Simulation summary

KAlBr4 (I41/a)
functional: r2SCAN
average volume per atom: 34.0 Å³ per atom

K₂LuScS₄ (R3̄m, no. 166)
functional: HSE06
heat of formation: -1.99 eV atom⁻¹

Ca₂AsH (P4/nmm, no. 129)
functional: HSE06
heat of formation: -1.03 eV atom⁻¹

Hg₂Mo₂O₇ (P1̄, no. 2)
functional: r2SCAN
average volume per atom: 15.1 Å³ per atom

NbNS (P2₁/m, no. 11)
functional: r2SCAN
high-frequency dielectric constant ε_∞: 11.88

CsY(TeO₃)₂ (P2₁/c, no. 14)
functional: r2SCAN
heat of formation: -2.02 eV atom⁻¹

TlSbSe₂ (R3̄m, no. 166)
functional: r2SCAN
heat of formation: -0.39 eV atom⁻¹

Rb₂SrHfO₄ (I4̄, no. 82)
functional: r2SCAN
average volume per atom: 22.1 Å³ per atom